We ran DFT (r2SCAN) on H interstitial in amorphous In-Hf-Zn-O (In:Hf:Zn = 3:1:2) (mean for oxygen sites bound to 4 In) (remark: a learned potential made the glass; not checked against measurements) and found that its energy referenced to the average over O sites, charge +1 is 0.18 eV. We ran DFT (r2SCAN) on interstitial H in amorphous In-W-Zn oxide (In:W:Zn = 3:1:2) (mean over O sites bonded to 3 In) (remark: a learned potential made the glass; not checked against measurements) and found that its energy referenced to the average over O sites, charge +1 is -0.32 eV. When interstitial H in amorphous In-Si oxide (In:Si = 5:1) (mean over O sites bonded to 4 In) is calculated with DFT (r2SCAN) (remark: a learned potential made the glass; not checked against measurements), the energy referenced to the average over O sites, charge +1 is 0.01 eV. We ran DFT (r2SCAN) on H interstitial in amorphous In-Ga-Mg-O (In:Ga:Mg = 1:1:1) (averaged over oxygen sites bound to 1 indium, 1 gallium and 1 magnesium atoms) (remark: a learned potential made the glass; not checked against measurements) and found that its energy referenced to the average over O sites, charge +1 is -0.18 eV.